At the r²SCAN level, the hafnium titanium gold boride Hf2TiAu2B4 [Immm, no. 71] shows a net magnetization of 0.00 Bohr magnetons per atom.
At the r²SCAN level, Cd3GeTe4 [P-43m, no. 215] shows a net magnetization of 0.00 Bohr magnetons per atom.
At the r²SCAN level, Fe2SiB2 [P4/mbm, no. 127] shows a net magnetization of 0.63 Bohr magnetons per atom.
According to r2SCAN+U, the barium nickel vanadium oxide BaNi2V2O8 [R-3, no. 148] has a net magnetization of 0.00 Bohr magnetons per atom.
According to r²SCAN, Cs2Hg3C22 [C2/m] has a net magnetization of 0.00 Bohr magnetons per atom.
At the r²SCAN level, the lanthanum protactinium zinc silicide La17PaZn18Si18 [P-62m, no. 189] shows a net magnetization of 0.00 Bohr magnetons per atom.
According to r²SCAN, intermetallic Pr6Pt4Sn3 [I4/mcm, no. 140] (remark: 4f moments left out) has a net magnetization of 0.00 Bohr magnetons per atom.
At the r²SCAN level, the titanium iridium germanide TiIrGe [F-43m, no. 216] shows a net magnetization of 0.00 Bohr magnetons per atom.
According to r2SCAN+rVV10, intermetallic Cs5Th10Ga24 [Pmm2, no. 25] (remark: the magnetic order is undecided) has a net magnetization of 0.02 Bohr magnetons per atom.
At the r²SCAN level, intermetallic Ta2W6CoAl [P4/mmm, no. 123] (remark: the magnetic order is undecided) shows a net magnetization of 0.22 Bohr magnetons per atom.
According to r²SCAN, Ho6Ni13Ga3 [R-3m] (remark: 4f moments left out; the magnetic order is undecided) has a net magnetization of 0.00 Bohr magnetons per atom.
At the r²SCAN level, Y2(CN2)3 [C2/m, no. 12] shows a net magnetization of 0.00 Bohr magnetons per atom.
At the r²SCAN level, RbTlCa6Nb16O32 [P1, no. 1] shows a net magnetization of 0.00 Bohr magnetons per atom.
At the r2SCAN+U level, langbeinite-type Rb2Ni2(SO4)3 (remark: the magnetic order is undecided) shows a net magnetization of 0.00 Bohr magnetons per atom.
At the optB86b-vdW level, the indium chloride InCl [Cmcm, no. 63] shows a net magnetization of 0.00 Bohr magnetons per atom.
According to rev-vdW-DF2, Cs2Rb2PdTe2Cl2 [Cmmm, no. 65] has a net magnetization of 0.00 Bohr magnetons per atom.
According to HSE06, the actinium tantalum oxide AcTaO4 [Cmc2_1, no. 36] has a net magnetization of 0.00 Bohr magnetons per atom.
According to HSE06+D3, Cs5AsS4 [Cmc2_1, no. 36] has a net magnetization of 0.00 Bohr magnetons per atom.
At the HSE06 level, CaYAlO4 [Cmc21] shows a net magnetization of 0.00 Bohr magnetons per atom.
At the r2SCAN+U level, Ca2MnAlO5 [Ima2] shows a net magnetization of 0.44 Bohr magnetons per atom.
At the r²SCAN level, intermetallic TaRh4Zn2 [Cmmm, no. 65] shows a net magnetization of 0.00 Bohr magnetons per atom.
At the r2SCAN+rVV10 level, the rhodium iridium sulfide RhIr2S4 [C2/m, no. 12] shows a net magnetization of 0.00 Bohr magnetons per atom.
At the r²SCAN level, intermetallic MoOsIr2 [Cmcm, no. 63] shows a net magnetization of 0.00 Bohr magnetons per atom.
At the r²SCAN level, ordered Fe5Ga0.5Al2.5 [I422, no. 97] (remark: the magnetic order is undecided) shows a net magnetization of 1.49 Bohr magnetons per atom.
At the HSE06+D3 level, Hg3(BF4)2F4 [C2/c, no. 15] shows a net magnetization of 0.00 Bohr magnetons per atom.
At the r2SCAN+rVV10 level, the beryllium nickel fluoride BeNiF6 [Pbca, no. 61] shows a net magnetization of 0.00 Bohr magnetons per atom.
According to PBEsol, the barium zinc oxide Ba4Zn2O [P4/nmm, no. 129] has a net magnetization of 0.00 Bohr magnetons per atom.
According to PBEsol, Cu12Ni2SiTe12 [P1] has a net magnetization of 0.00 Bohr magnetons per atom.
At the r²SCAN level, the barium platinum phosphide BaPt3P2 [C2/m, no. 12] shows a net magnetization of 0.00 Bohr magnetons per atom.
According to r²SCAN, the rubidium scandium oxide RbSc3O5 [Cmcm, no. 63] has a net magnetization of 0.00 Bohr magnetons per atom.
According to r2SCAN+rVV10, LiBaCuSnS4 [I-4, no. 82] has a net magnetization of 0.00 Bohr magnetons per atom.
At the r2SCAN+rVV10 level, EuZnIn12Se7S7 [P3, no. 143] (remark: the magnetic order is undecided) shows a net magnetization of 0.25 Bohr magnetons per atom.